BaCaF₂Cl₂ (P4mm), -1.6% uniaxial strain along [001] by DFT (LDA) → mean transverse normal strain 0.624 %
NiSnAs₂ (R3m), -1% uniaxial strain along [11-20] by DFT-PBE → mean transverse normal strain 0.389 %
CdZnSSe (P3m1), -0.8% uniaxial strain along [0001] by DFT-PBEsol → mean transverse normal strain 0.260 %
Tl2SbBi (P4/mmm), +1% uniaxial strain along [001] by DFT-PBEsol → mean transverse normal strain -0.317 %